First-principles data

Within PBEsol, ordered Ge0.5Si0.5O2 in Cmmm (-1% uniaxial strain along [100]) (remark: without LO-TO splitting) is found to have a top optical phonon of 882 cm⁻¹.

Within MACE-MPA-0 (machine-learned potential), Al2Zr4CO in P312 is found to have a volume of 16.8 Å³ per atom.

zinc-blende SnC was studied in PBEsol+D3, where its theoretical band gap equals 0.85 eV.

ordered In0.5Ga0.5As in P3m1 (-0.75% biaxial strain in the (11-20) plane) was studied in PBEsol, where its energy relative to the unstrained cell equals 1.107 meV/atom and its mean in-plane stress, positive in tension equals -0.894 GPa.